DFT results

Compound; Theory; Gibbs energy of reaction at 298 K and 1 bar [kJ/mol]; Gibbs energy of reaction at 500 K and 1 bar [kJ/mol]; Gibbs energy of reaction at 700 K and 1 bar [kJ/mol]
gas-phase reaction [In(CF3)3]2 → 2 In(CF3)3; ωB97M-V//PBE0-D3(BJ); 24; -19; -61